First-principles data

Within PW6B95-D3(BJ)//ωB97X-D3(BJ), the protonolysis reaction GeClI3(g) + HI(g) → GeI4(g) + HCl(g) is found to have a ΔHr(T = 298 K) of -13.7 kJ/mol.

the ligand-exchange pathway from Nb(CH3)3F2 + Al(CH3)3 to Nb(CH3)4F + Al(CH3)2F in the gas phase was studied in ωB97M-V//ωB97X-D3(BJ) (remark: not checked against measurements), where its ΔHr(T = 298 K) equals 30.8 kJ/mol, its ΔrG(100 °C, 1 bar) equals 33.9 kJ/mol, its ΔrG(200 °C, 1 bar) equals 33.7 kJ/mol, its ΔrG(300 °C, 1 bar) equals 33.3 kJ/mol and its ΔrG(400 °C, 1 bar) equals 32.7 kJ/mol.

the gas-phase abstraction W(CH3)6 + NH2 → W(CH2)(CH3)5 + NH3 was studied in ωB97M-V//ωB97X-D3(BJ) (remark: this method missed its lab check on transition metals' reaction enthalpies; a species has a lower, rearranged form), where its ΔHr(T = 298 K) equals -41.7 kJ/mol, its ΔrG(100 °C, 1 bar) equals -49.8 kJ/mol, its ΔrG(200 °C, 1 bar) equals -51.6 kJ/mol, its ΔrG(300 °C, 1 bar) equals -53.4 kJ/mol and its ΔrG(400 °C, 1 bar) equals -55.2 kJ/mol.

Within CCSD(T)//ωB97X-D3(BJ), the gas-phase oxidative addition IrCp + NH3 → IrH(NH2)Cp (remark: the same calculation in ωB97M-V missed its lab check on transition metals' reaction enthalpies; strong spin-orbit coupling is left out) is found to have a ΔHr(T = 298 K) of -317.2 kJ/mol.

the gas-phase reaction CH3C(CH3)NCHCH2 → CH3C(CH3)N + CH2CH was studied in rev-vdW-DF2//PBE0-D3(BJ) (remark: not checked against measurements), where its ΔHr(T = 298 K) equals 368.0 kJ/mol.

Within ωB97M-V//ωB97X-D3(BJ), the gas-phase reaction between SiCl4 and GeH3 yielding SiCl3 and GeH3Cl by abstraction is found to have a ΔHr(T = 298 K) of 56.2 kJ/mol, a ΔrG(100 °C, 1 bar) of 47.7 kJ/mol, a ΔrG(200 °C, 1 bar) of 45.5 kJ/mol, a ΔrG(300 °C, 1 bar) of 43.4 kJ/mol and a ΔrG(400 °C, 1 bar) of 41.3 kJ/mol.

Within PBE0-D3(BJ)//ωB97X-D3(BJ), the ligand-exchange pathway from RuH3F2 + SiH4 to RuH4F + SiH3F in the gas phase (remark: not checked against measurements) is found to have a ΔHr(T = 298 K) of -125.9 kJ/mol.

Within ωB97M-V//ωB97X-D3(BJ), the ligand-exchange pathway from TaHBr4 + BH3 to TaH2Br3 + BH2Br in the gas phase (remark: not checked against measurements) is found to have a ΔHr(T = 298 K) of 49.4 kJ/mol, a ΔrG(100 °C, 1 bar) of 41.5 kJ/mol, a ΔrG(200 °C, 1 bar) of 39.1 kJ/mol, a ΔrG(300 °C, 1 bar) of 36.7 kJ/mol and a ΔrG(400 °C, 1 bar) of 34.2 kJ/mol.

the ligand-exchange pathway from Sn(C2H5)(CH3)3 + Zn(C2H5)2 to Sn(C2H5)2(CH3)2 + Zn(C2H5)(CH3) in the gas phase was studied in PBE0-D3(BJ)//ωB97X-D3(BJ) (remark: not checked against measurements), where its ΔHr(T = 298 K) equals -8.4 kJ/mol.

Within ωB97M-V//ωB97X-D3(BJ), the gas-phase protolysis Sc(NH2)2Br + NH3 → Sc(NH2)3 + HBr (remark: this method missed its lab check on transition metals' reaction enthalpies) is found to have a ΔHr(T = 298 K) of 124.3 kJ/mol, a ΔrG(100 °C, 1 bar) of 126.7 kJ/mol, a ΔrG(200 °C, 1 bar) of 126.7 kJ/mol, a ΔrG(300 °C, 1 bar) of 126.5 kJ/mol and a ΔrG(400 °C, 1 bar) of 126.0 kJ/mol.

the gas-phase protolysis Ru(Me-amd)2(CO)2 + H2O2 → Ru(Me-amd)(OOH)(CO)2 + HMe-amd (HMe-amd: N,N'-dimethylacetamidine, Me-amd: N,N'-dimethylacetamidinate) was studied in r2SCAN-D4//ωB97X-D3(BJ) (remark: the same calculation in ωB97M-V missed its lab check on transition metals' reaction enthalpies), where its ΔHr(T = 298 K) equals 50.5 kJ/mol.

Within r2SCAN-D4//ωB97X-D3(BJ), the gas-phase insertion Al(CH3CH(CH3)O)(CH3)2 + SiHCl → Al(CH3CH(CH3)O)(SiHClCH3)(CH3) is found to have a ΔHr(T = 298 K) of -207.0 kJ/mol.

Within ωB97M-V//ωB97X-D3(BJ), the gas-phase ligand exchange SnCl2 + Al(N(CH3)2)3 → Sn(N(CH3)2)Cl + Al(N(CH3)2)2Cl (remark: not checked against measurements) is found to have a ΔHr(T = 298 K) of -8.1 kJ/mol, a ΔrG(100 °C, 1 bar) of -13.8 kJ/mol, a ΔrG(200 °C, 1 bar) of -15.4 kJ/mol, a ΔrG(300 °C, 1 bar) of -17.1 kJ/mol and a ΔrG(400 °C, 1 bar) of -18.8 kJ/mol.

Within PW6B95-D3(BJ)//ωB97X-D3(BJ), the gas-phase protolysis SiH3N(CH3)2 + CH3C(O)OH → SiH2(N(CH3)2)(OC(CH3)(O)) + H2 is found to have a ΔHr(T = 298 K) of -100.5 kJ/mol.

the protonolysis reaction SiHCl3(g) + CH3CH2OH(g) → SiHCl2OCH2CH3(g) + HCl(g) was studied in CCSD(T)//ωB97X-D3(BJ), where its ΔHr(T = 298 K) equals -31.2 kJ/mol.

the formation of Sn(N(CH3)2)Cl3 and Al(N(CH3)2)2Cl from SnCl4 and Al(N(CH3)2)3 via gas-phase ligand exchange was studied in PW6B95-D3(BJ)//ωB97X-D3(BJ) (remark: not checked against measurements), where its ΔHr(T = 298 K) equals -16.8 kJ/mol.

the ligand-exchange pathway from MoOCl3 + Zn(C2H5)2 to MoO(C2H5)Cl2 + Zn(C2H5)Cl in the gas phase was studied in PW6B95-D3(BJ)//ωB97X-D3(BJ) (remark: not checked against measurements), where its ΔHr(T = 298 K) equals -84.2 kJ/mol.

the gas-phase reaction of WO2Cl2 with CH3C(O)OH giving WO2(CH3C(O)O)Cl and HCl was studied in CCSD(T)//ωB97X-D3(BJ) (remark: the same calculation in ωB97M-V missed its lab check on transition metals' reaction enthalpies), where its ΔHr(T = 298 K) equals -8.3 kJ/mol.

Within r2SCAN-D4//ωB97X-D3(BJ), the protonolysis reaction MoOCl3(g) + HCOOH(g) → MoO(HCOO)Cl2(g) + HCl(g) (remark: the same calculation in ωB97M-V missed its lab check on transition metals' reaction enthalpies) is found to have a ΔHr(T = 298 K) of -20.4 kJ/mol.

Within CCSD(T)//ωB97X-D3(BJ), the gas-phase ligand exchange AlF3 + GeH4 → AlHF2 + GeH3F (remark: not checked against measurements) is found to have a ΔHr(T = 298 K) of 119.1 kJ/mol.

Within CCSD(T)//ωB97X-D3(BJ), the gas-phase ligand exchange InH2(CH3) + AlH3 → InH3 + AlH2(CH3) (remark: not checked against measurements) is found to have a ΔHr(T = 298 K) of -18.5 kJ/mol.

the gas-phase protolysis Ni(CH2CHCH2)Cp + HBr → NiCpBr + CH3CHCH2 was studied in ωB97M-V//ωB97X-D3(BJ) (remark: this method missed its lab check on transition metals' reaction enthalpies), where its ΔHr(T = 298 K) equals -90.0 kJ/mol, its ΔrG(100 °C, 1 bar) equals -106.8 kJ/mol, its ΔrG(200 °C, 1 bar) equals -110.8 kJ/mol, its ΔrG(300 °C, 1 bar) equals -114.5 kJ/mol and its ΔrG(400 °C, 1 bar) equals -117.9 kJ/mol.

Within r2SCAN-D4//ωB97X-D3(BJ), the ligand-exchange pathway from TiH2Br2 + BH3 to TiH3Br + BH2Br in the gas phase (remark: not checked against measurements) is found to have a ΔHr(T = 298 K) of 124.6 kJ/mol.

Within ωB97M-V//ωB97X-D3(BJ), the gas-phase oxidative addition IrCl3 + Si2H6 → Ir(SiH3)2Cl3 (remark: this method missed its lab check on transition metals' reaction enthalpies; a species has a lower, rearranged form; strong spin-orbit coupling is left out) is found to have a ΔHr(T = 298 K) of -175.3 kJ/mol, a ΔrG(100 °C, 1 bar) of -106.9 kJ/mol, a ΔrG(200 °C, 1 bar) of -88.4 kJ/mol, a ΔrG(300 °C, 1 bar) of -70.0 kJ/mol and a ΔrG(400 °C, 1 bar) of -51.8 kJ/mol.